Computed values

Si, S-Sn pair (SSi–SnSi), charge +1, spin 1/2, about C3v symmetry, nucleus: Si with 4 Si at 2.35 to 2.37 Å, 3.76 Å from the atom with the most spin, mean of 6 alike by PBEsol on HSE06 geometries (remark: probably depends on the cell's size; the isotropic part lacks core polarization) → isotropic ²⁹Si hyperfine parameter A_iso -12.3 MHz, axial component b of the ²⁹Si hyperfine tensor (A∥ = a + 2b) -0.71 MHz
zinc-blende SiC, substitutional Mo on the Si site (MoSi), 3C polytype, charge 0, spin 1, about Td symmetry, nucleus: Si with 4 C at 1.87 to 1.89 Å, 3.12 Å from the atom with the most spin, mean of 12 alike by PBEsol on HSE06 geometries (remark: the isotropic part lacks core polarization) → isotropic ²⁹Si hyperfine parameter A_iso -25.6 MHz, axial component b of the ²⁹Si hyperfine tensor (A∥ = a + 2b) -1.40 MHz